formula & case & functional & result \\
\hline
Sn4 cluster on Cu(111) & minimum-energy piled-up or vertical arrangement & r2SCAN+rVV10 & shortest Sn-Sn distance within the cluster 2.92 Å; shortest distance to a surface Cu atom 2.50 Å; net Bader charge on the cluster 0.52 e; net Hirshfeld spin moment on the cluster 0.0 μB; adhesion energy against the free cluster frozen in this shape (positive if bound) 6.80 eV \\
Sn_4/θ-TaN(0001)-Ta (clean surface, Ta-terminated) & minimum-energy piled-up or vertical arrangement & GGA-PBEsol & shortest Sn-Sn distance within the cluster 2.91 Å; shortest distance to a surface Ta atom 2.73 Å; net Bader charge on the cluster -0.70 e; net Hirshfeld spin moment on the cluster 0.0 μB; adhesion energy against the free cluster frozen in this shape (positive if bound) 10.10 eV \\
Sn5 cluster on Ta(110) & lowest-energy structure lying parallel to the surface & r2SCAN+rVV10 & shortest Sn-Sn distance within the cluster 2.99 Å; shortest distance to a surface Ta atom 2.82 Å; net Bader charge on the cluster -1.30 e; net Hirshfeld spin moment on the cluster 0.0 μB; adhesion energy against the free cluster frozen in this shape (positive if bound) 13.72 eV \\